crystal, symmetry, functional, result
La2MnPd9, No. 123, r2SCAN meta-GGA, spin-spiral energy gain over the lowest collinear state 0.0 meV per magnetic atom; magnitude of the spin-spiral wave vector q 0 ° per nm; angular deviation δθ from collinearity for the nearest twisted spin pair in the magnetic spiral 0.00 degrees
GdZn2, No. 74, r2SCAN meta-GGA, spin-spiral energy gain over the lowest collinear state 0.0 meV per magnetic atom; magnitude of the spin-spiral wave vector q 0 ° per nm; angular deviation δθ from collinearity for the nearest twisted spin pair in the magnetic spiral 0.00 degrees; share of the cost of twisting the spins removed by exchange frustration 5 %